Simulation summary

crystal & symmetry & system & method & remark & result \\
\hline
CaAl2O7B2(0001) & R-3c & terminated by half a plane of Ca, with O3B beneath & r2SCAN & - & filled surface-state position with respect to the VB maximum 0.35 eV; depth of empty surface states below the conduction band minimum 1.00 eV; tensile surface stress τ averaged over in-plane directions -1.9 N/m \\
manganese metagermanate(001) & C2/c & O-terminated, with O and O beneath & r2SCAN+U & - & filled surface-state position with respect to the VB maximum 0.34 eV; tensile surface stress τ averaged over in-plane directions 2.3 N/m \\
Sm(NH2SO3)3·H2O(001) & P-1 & terminated by O (out of SO), with half a plane of O, H, S (out of SO) and N2HO beneath & r2SCAN+rVV10 & 4f levels left out & filled surface-state position with respect to the VB maximum 0.90 eV; tensile surface stress τ averaged over in-plane directions -0.2 N/m \\
potassium hexafluoroaurate(V) & R-3m & (10-10) facet, F-terminated, with 2 F and KAu beneath & r2SCAN & - & filled surface-state position with respect to the VB maximum 0.10 eV; tensile surface stress τ averaged over in-plane directions 0.2 N/m \\